Calculated properties

r2SCAN+rVV10 gives Gd2GeCl2 in P-3m1, trigonal a valence-band separation E_v1 − E_v2 within the VBM spin channel of 0.00 eV.
r2SCAN+rVV10 gives PuCdKCl6 in P-31c, trigonal a valence-band separation E_v1 − E_v2 within the VBM spin channel of 0.00 eV and an energy distance to the opposite-spin VBM of 2.44 eV.